Calculated properties

When zinc-blende-type ZnO alloyed with Ce, with cation-site fractions of 2.08% Ce and 2.08% compensating vacancies (fully relaxed, single Zn<sub>46</sub>CeO<sub>48</sub> SQS) is calculated with r2SCAN (remark: the same calculation in HSE06 missed its lab check), the calculated band gap (counting any defect levels) is 1.23 eV. We ran r²SCAN+rVV10 on C2H6 adsorbed on Si(111), with one Cl on each top Si atom (coverage 0.87 per nm², intact) and found that its net Bader charge on the adsorbate is 0.00 e and its vacuum level shift on adsorption is 0.00 eV.